Simulation summary

Within DFT (r2SCAN), an In atom (bonded to 5 O; 3.76 Å from the defect) at an O vacancy (charge +2; the missing O was bonded to 4 In; nearest metals In at 2.1 Å, In at 2.3 Å, In at 2.3 Å, In at 2.6 Å and Zn at 3.0 Å) in a-In-Zn-O (cation ratio In:Zn = 1:1) (remark: not checked against measurements; a learned potential made the glass; without the cell's charged background, about 0.2 eV higher per unit of positive charge; with the core hole its sign may differ) is found to have an In 1s BE shift (initial state only) vs. mean In BE of the defect-free film of 0.38 eV and an In 1s binding energy shift without final-state effects, relative to the same atom in the absence of the defect of -0.13 eV. An In atom (bonded to 6 O; 3.90 Å from the defect) at interstitial H (charge +1; as a hydroxyl; nearest metals In at 2.6 Å, In at 2.7 Å, In at 2.8 Å, In at 2.9 Å and In at 3.0 Å) in a-In-Ga-O (cation ratio In:Ga = 3:1) was studied in DFT (r2SCAN) (remark: not checked against measurements; a learned potential made the glass; includes a lasting rearrangement of the glass; without the cell's charged background, about 0.2 eV higher per unit of positive charge; with the core hole its sign may differ), where its In 1s BE shift (initial state only) vs. mean In BE of the defect-free film equals 0.17 eV and its In 1s binding energy shift without final-state effects, relative to the same atom in the absence of the defect equals 0.08 eV. An In atom (bonded to 5 O; 3.38 Å from the defect) at an O vacancy holding two H (charge 0; as two H on metals; the missing O was bonded to 1 In and 2 Ga; nearest metals Ga at 1.6 Å, In at 2.2 Å, Ga at 2.5 Å, Zn at 2.9 Å and Ga at 3.6 Å) in amorphous InGaZnO$_{4}$ with a low mass density of 5.53 g cm⁻³ was studied in DFT (r2SCAN) (remark: not checked against measurements; a learned potential made the glass; with the core hole its sign may differ), where its In 1s BE shift (initial state only) vs. mean In BE of the defect-free film equals -0.52 eV and its In 1s binding energy shift without final-state effects, relative to the same atom in the absence of the defect equals -0.26 eV. An In atom (bonded to 6 O; 3.14 Å from the defect) at interstitial H (charge -1; as a hydroxyl; nearest metals In at 2.4 Å, In at 2.5 Å, In at 2.6 Å, In at 2.9 Å and In at 3.1 Å) in a-InGaZnO (In:Ga:Zn = 10:1:1) was studied in DFT (r2SCAN) (remark: not checked against measurements; a learned potential made the glass; it may ionize in a larger cell; metals trap two of the electrons, and in HSE06 such forms are almost never as stable as charge +1; without the cell's charged background, about 0.2 eV higher per unit of positive charge; with the core hole its sign may differ), where its In 1s BE shift (initial state only) vs. mean In BE of the defect-free film equals -0.33 eV and its In 1s binding energy shift without final-state effects, relative to the same atom in the absence of the defect equals -0.19 eV. Within DFT (r2SCAN), an In atom (bonded to 4 O; to 5 O without the defect; 2.58 Å from the defect) at an O vacancy (charge 0; the missing O was bonded to 4 In; nearest metals In at 1.8 Å, In at 2.0 Å, In at 2.6 Å, In at 3.0 Å and In at 3.7 Å) in In$_{2}$O$_{3}$ with an amorphous structure (remark: not checked against measurements; a learned potential made the glass; it may ionize in a larger cell; with the core hole its sign may differ) is found to have an In 1s BE shift (initial state only) vs. mean In BE of the defect-free film of 0.63 eV and an In 1s binding energy shift without final-state effects, relative to the same atom in the absence of the defect of 0.24 eV. Within DFT (r2SCAN), an In atom (bonded to 5 O; to 6 O without the defect; 2.61 Å from the defect) at interstitial H (charge +1; as a hydroxyl; nearest metals Zn at 2.3 Å, In at 2.6 Å, Ga at 2.7 Å, In at 2.7 Å and In at 2.9 Å) in a-InGaZnO (In:Ga:Zn = 4:1:1) (remark: not checked against measurements; a learned potential made the glass; includes a lasting rearrangement of the glass; without the cell's charged background, about 0.2 eV higher per unit of positive charge; with the core hole its sign may differ) is found to have an In 1s BE shift (initial state only) vs. mean In BE of the defect-free film of 0.39 eV and an In 1s binding energy shift without final-state effects, relative to the same atom in the absence of the defect of 0.37 eV. An In atom (bonded to 5 O; to 6 O without the defect; 2.44 Å from the defect) at an O vacancy (charge +2; the missing O was bonded to 2 In and 2 Zn; nearest metals In at 2.4 Å, Zn at 2.7 Å, In at 2.8 Å, Zn at 3.2 Å and In at 3.6 Å) in a-InGaZnO (In:Ga:Zn = 2:1:2) was studied in DFT (r2SCAN) (remark: not checked against measurements; a learned potential made the glass; includes a lasting rearrangement of the glass; without the cell's charged background, about 0.2 eV higher per unit of positive charge; with the core hole its sign may differ), where its In 1s BE shift (initial state only) vs. mean In BE of the defect-free film equals 0.14 eV and its In 1s binding energy shift without final-state effects, relative to the same atom in the absence of the defect equals 0.31 eV. Within DFT (r2SCAN), an In atom (bonded to 5 O; 2.88 Å from the defect) at interstitial H (charge +1; as a hydroxyl; nearest metals Zn at 2.4 Å, In at 2.7 Å, In at 2.9 Å, In at 2.9 Å and In at 2.9 Å) in a-InGaZnO (In:Ga:Zn = 5:1:3) (remark: not checked against measurements; a learned potential made the glass; includes a lasting rearrangement of the glass; without the cell's charged background, about 0.2 eV higher per unit of positive charge; with the core hole its sign may differ) is found to have an In 1s BE shift (initial state only) vs. mean In BE of the defect-free film of 0.05 eV and an In 1s binding energy shift without final-state effects, relative to the same atom in the absence of the defect of -0.16 eV. Within DFT (r2SCAN), an In atom (bonded to 6 O; to 5 O without the defect; 3.42 Å from the defect) at an O vacancy holding one H (charge +1; as H on metal; the missing O was bonded to 4 In; nearest metals In at 2.0 Å, In at 2.3 Å, In at 2.4 Å, In at 2.4 Å and In at 3.4 Å) in amorphous In-Ga-Zn oxide (In:Ga:Zn = 3:1:2) (remark: not checked against measurements; a learned potential made the glass; the structure isn't a minimum in HSE06; includes a lasting rearrangement of the glass; without the cell's charged background, about 0.2 eV higher per unit of positive charge; with the core hole its sign may differ) is found to have an In 1s BE shift (initial state only) vs. mean In BE of the defect-free film of 0.13 eV and an In 1s binding energy shift without final-state effects, relative to the same atom in the absence of the defect of -0.12 eV. Within DFT (r2SCAN), an In atom (bonded to 5 O; 3.19 Å from the defect) at an O vacancy holding two H (charge +2; as one H on metal and a hydroxyl; the missing O was bonded to 1 Ga and 2 Zn; nearest metals Ga at 1.8 Å, Zn at 1.9 Å, Zn at 2.9 Å, Ga at 3.3 Å and Zn at 3.4 Å) in a-InGaZnO (In:Ga:Zn = 1:1:4) (remark: not checked against measurements; a learned potential made the glass; without the cell's charged background, about 0.2 eV higher per unit of positive charge; with the core hole its sign may differ) is found to have an In 1s BE shift (initial state only) vs. mean In BE of the defect-free film of 0.21 eV and an In 1s binding energy shift without final-state effects, relative to the same atom in the absence of the defect of 0.22 eV. An In atom (bonded to 6 O; 2.85 Å from the defect) at an O vacancy holding one H (charge +1; as H on metal; the missing O was bonded to 2 In and 2 Ga; nearest metals In at 2.2 Å, Ga at 2.4 Å, Ga at 2.4 Å, In at 2.8 Å and Ga at 3.4 Å) in a-In-Ga-O (cation ratio In:Ga = 1:1) was studied in DFT (r2SCAN) (remark: not checked against measurements; a learned potential made the glass; without the cell's charged background, about 0.2 eV higher per unit of positive charge; with the core hole its sign may differ), where its In 1s BE shift (initial state only) vs. mean In BE of the defect-free film equals 0.19 eV and its In 1s binding energy shift without final-state effects, relative to the same atom in the absence of the defect equals -0.07 eV. An In atom (with a share of the trapped electrons; neighbours O at 2.04, 2.06, 2.08 and 2.13 Å; nearest metal In at 3.02 Å; 2.73 Å from the defect) at an O vacancy (charge 0; the missing O was bonded to 3 In and 1 Zn; nearest metals In at 1.8 Å, Zn at 2.4 Å, In at 2.6 Å, In at 2.7 Å and In at 3.0 Å) in amorphous In-Zn oxide (In:Zn = 5:1) was studied in DFT (r2SCAN) (remark: not checked against measurements; a learned potential made the glass; it may ionize in a larger cell; with the core hole its sign may differ), where its In 1s BE shift (initial state only) vs. mean In BE of the defect-free film equals 0.67 eV and its In 1s binding energy shift without final-state effects, relative to the same atom in the absence of the defect equals 0.33 eV. An In atom (bonded to 5 O; 3.70 Å from the defect) at interstitial H (charge +1; as a hydroxyl; nearest metals Zn at 2.5 Å, In at 2.5 Å, Ga at 2.6 Å, Zn at 2.7 Å and Zn at 3.0 Å) in a-InGaZnO (In:Ga:Zn = 5:1:6) was studied in DFT (r2SCAN) (remark: not checked against measurements; a learned potential made the glass; includes a lasting rearrangement of the glass; without the cell's charged background, about 0.2 eV higher per unit of positive charge; with the core hole its sign may differ), where its In 1s BE shift (initial state only) vs. mean In BE of the defect-free film equals -0.08 eV and its In 1s binding energy shift without final-state effects, relative to the same atom in the absence of the defect equals -0.12 eV. Within DFT (r2SCAN), an In atom (bonded to 5 O; 3.78 Å from the defect) at interstitial H (charge -1; as a hydroxyl; nearest metals Zn at 2.5 Å, In at 2.7 Å, Zn at 2.7 Å, In at 3.0 Å and Ga at 3.1 Å) in a-InGaZnO (In:Ga:Zn = 2:2:1) (remark: not checked against measurements; a learned potential made the glass; metals trap two of the electrons, and in HSE06 such forms are almost never as stable as charge +1; without the cell's charged background, about 0.2 eV higher per unit of positive charge; with the core hole its sign may differ) is found to have an In 1s BE shift (initial state only) vs. mean In BE of the defect-free film of -0.23 eV and an In 1s binding energy shift without final-state effects, relative to the same atom in the absence of the defect of 0.11 eV. An In atom (bonded to 6 O; 3.32 Å from the defect) at interstitial H (charge -1; as a hydroxyl; nearest metals Ga at 2.5 Å, Ga at 2.6 Å, In at 2.8 Å, Ga at 3.1 Å and Ga at 3.1 Å) in a-InGaZnO (In:Ga:Zn = 2:1:1) was studied in DFT (r2SCAN) (remark: not checked against measurements; a learned potential made the glass; it may ionize in a larger cell; metals trap two of the electrons, and in HSE06 such forms are almost never as stable as charge +1; includes a lasting rearrangement of the glass; without the cell's charged background, about 0.2 eV higher per unit of positive charge; with the core hole its sign may differ), where its In 1s BE shift (initial state only) vs. mean In BE of the defect-free film equals -0.09 eV and its In 1s binding energy shift without final-state effects, relative to the same atom in the absence of the defect equals -0.01 eV. Within DFT (r2SCAN), an In atom (bonded to 7 O; 2.70 Å from the defect) at interstitial H (charge +1; as a hydroxyl; nearest metals In at 2.4 Å, In at 2.6 Å, In at 2.7 Å, In at 2.7 Å and Ga at 2.9 Å) in a-In-Ga-O (cation ratio In:Ga = 2:1) (remark: not checked against measurements; a learned potential made the glass; without the cell's charged background, about 0.2 eV higher per unit of positive charge; with the core hole its sign may differ) is found to have an In 1s BE shift (initial state only) vs. mean In BE of the defect-free film of -0.18 eV and an In 1s binding energy shift without final-state effects, relative to the same atom in the absence of the defect of 0.14 eV. An In atom (bonded to 4 O; 3.25 Å from the defect) at interstitial H (charge -1; as a hydroxyl; nearest metals Zn at 2.5 Å, In at 2.6 Å, Zn at 2.6 Å, Zn at 2.9 Å and Zn at 3.0 Å) in a-InGaZnO (In:Ga:Zn = 1:1:2) was studied in DFT (r2SCAN) (remark: not checked against measurements; a learned potential made the glass; it may ionize in a larger cell; metals trap two of the electrons, and in HSE06 such forms are almost never as stable as charge +1; includes a lasting rearrangement of the glass; without the cell's charged background, about 0.2 eV higher per unit of positive charge; with the core hole its sign may differ), where its In 1s BE shift (initial state only) vs. mean In BE of the defect-free film equals 0.09 eV and its In 1s binding energy shift without final-state effects, relative to the same atom in the absence of the defect equals 0.01 eV. Within DFT (r2SCAN), an In atom (with a share of the trapped electrons; neighbours O at 2.11, 2.18, 2.21 and 2.28 Å; nearest metal In at 3.02 Å; 1.96 Å from the defect) at an O vacancy (charge 0; the missing O was bonded to 3 In and 1 Zn; nearest metals In at 2.0 Å, In at 2.0 Å, In at 2.7 Å, Zn at 2.7 Å and Zn at 2.9 Å) in a-In-Zn-O (cation ratio In:Zn = 1:3) (remark: not checked against measurements; a learned potential made the glass; it may ionize in a larger cell; with the core hole its sign may differ) is found to have an In 1s BE shift (initial state only) vs. mean In BE of the defect-free film of 0.43 eV and an In 1s binding energy shift without final-state effects, relative to the same atom in the absence of the defect of 0.26 eV. An In atom (bonded to 5 O; 3.74 Å from the defect) at interstitial H (charge -1; as H on metal; nearest metals Zn at 1.6 Å, Zn at 1.7 Å, In at 2.6 Å, In at 2.7 Å and In at 3.5 Å) in a-InGaZnO (In:Ga:Zn = 3:1:1) was studied in DFT (r2SCAN) (remark: not checked against measurements; a learned potential made the glass; usually not the lowest form at this charge; includes a lasting rearrangement of the glass; without the cell's charged background, about 0.2 eV higher per unit of positive charge; with the core hole its sign may differ), where its In 1s BE shift (initial state only) vs. mean In BE of the defect-free film equals -0.01 eV and its In 1s binding energy shift without final-state effects, relative to the same atom in the absence of the defect equals 0.02 eV.